Computed values

Ca on Ga's site at the antiphase boundary on (110) in GaAs in F-43m (after sliding sideways from the ideal structure, charge -1, relative to its site in the bulk) was studied in r²SCAN (VASP) (remark: not checked against measurements; the reference site may not be converged), where its site energy ΔE with a coordination shell of 1 Ga and 3 As, 0.9 Å from the central plane of the planar defect equals 0.918 eV, its site energy at 3.0 Å from the fault center with 4 As neighbors equals -0.241 eV, its site energy at 5.0 Å from the fault center with 4 As neighbors equals 0.009 eV and its site energy at 7.0 Å from the fault center with 4 As neighbors equals -0.141 eV.

Pb on Si's site at the triple Shockley stacking fault (5,3) on (0001) in SiC in P63mc (4H polytype, Zhdanov numbers counted towards the Si face, charge 0, relative to its hexagonal site in the bulk) was studied in r²SCAN (VASP) (remark: not checked against measurements), where its E_site (cubic stacking, 0.9 Å from the fault midplane toward the anion face) equals 0.053 eV, its E_site at d = 1.6 Å from the fault center (cation-face side, hexagonal layer) equals -0.006 eV, its E_site (cubic stacking, 3.5 Å from the fault midplane toward the anion face) equals 0.046 eV, its E_site at d = 4.1 Å from the fault center (cation-face side, cubic layer) equals 0.083 eV and its E_site (cubic stacking, 13.5 Å from the fault midplane toward the anion face) equals 0.092 eV.